Calculated properties

An ordered monolayer of the alkyne C14H26 (R-C≡CH → RCC* + ½ H2, R = dodecyl) on bare Cu(111) (5.21 molecules per nm², 2 per cell) was studied in r2SCAN+rVV10 on rev-vdW-DF2 geometries (remark: not checked against measurements), where its reaction energy per molecule relative to the uncoated surface and gas-phase molecules (negative = favorable) equals -1.93 eV and its bare-surface work function Φ_0 equals 4.95 eV. Within optB88-vdW on rev-vdW-DF2 geometries, an ordered monolayer of the alkene C6H12 (Ge-H* + R-CH=CH2 → Ge-CH2CH2R*, R = butyl) on H:Ge(100)-(2×1) with one Ge–H bond per dimer atom (areal density 3.13 nm⁻², 1-molecule supercell) (remark: not checked against measurements) is found to have a reaction energy per molecule relative to the uncoated surface and gas-phase molecules (negative = favorable) of -1.77 eV. An ordered monolayer of the thiol C18H38S (R-SH → RS* + ½ H2, R = octadecyl) on bare Ir(111) (5.24 molecules per nm², 1 per cell) was studied in r2SCAN+rVV10 on rev-vdW-DF2 geometries (remark: not checked against measurements; a thicker slab probably binds a little more strongly), where its reaction energy per molecule relative to the uncoated surface and gas-phase molecules (negative = favorable) equals -3.04 eV. Within rev-vdW-DF2, an ordered monolayer of the thiol C12H26S (R-SH → RS* + H*, R = dodecyl, H* on a surface anion) on bare rutile TiO2(110) (areal density 2.61 nm⁻², 1-molecule supercell) (remark: not checked against measurements; sensitive to the slab's thickness) is found to have a reaction energy per molecule relative to the uncoated surface and gas-phase molecules (negative = favorable) of -1.78 eV and an areal reaction energy ΔE/A (uncoated surface and gas as reference, ΔE < 0 favorable) of -4.7 eV/nm². An ordered monolayer of the aminosilane C8H21NSi (O-H* + R-SiMe2(NMe2) → O-SiMe2R* + HNMe2, R = butyl) on hydroxylated α-Al2O3(0001) (15.3 bridging OH/nm²) (areal density 2.56 nm⁻², 2-molecule supercell) was studied in r2SCAN+rVV10 on rev-vdW-DF2 geometries (remark: not checked against measurements), where its reaction energy per molecule relative to the uncoated surface and gas-phase molecules (negative = favorable) equals -0.69 eV. An ordered monolayer of the thiol C10H5F17S (R-SH → RS* + ½ H2, R = 1H,1H,2H,2H-perfluorodecyl) on bare Ag(111) (3.47 molecules per nm², 1 per cell) was studied in optB88-vdW on rev-vdW-DF2 geometries (remark: not checked against measurements; without the metal adatoms that real thiolates bind), where its reaction energy per molecule relative to the uncoated surface and gas-phase molecules (negative = favorable) equals -1.91 eV. An ordered monolayer of the thiol C4H10S (R-SH → RS* + H*, R = butyl, H* on a surface anion) on clean monoclinic HfO2(001) (areal density 2.53 nm⁻², 2-molecule supercell) was studied in optB88-vdW on rev-vdW-DF2 geometries (remark: not checked against measurements), where its reaction energy per molecule relative to the uncoated surface and gas-phase molecules (negative = favorable) equals -1.95 eV. Within rev-vdW-DF2, an ordered monolayer of the thiol C8H18S (R-SH → RS* + ½ H2, R = octyl) on clean W(110) single-crystal surface (areal density 4.04 nm⁻², 2-molecule supercell) (remark: not checked against measurements) is found to have a reaction energy per molecule relative to the uncoated surface and gas-phase molecules (negative = favorable) of -2.99 eV, an areal reaction energy ΔE/A (uncoated surface and gas as reference, ΔE < 0 favorable) of -12.1 eV/nm² and a bare-surface work function Φ_0 of 5.07 eV.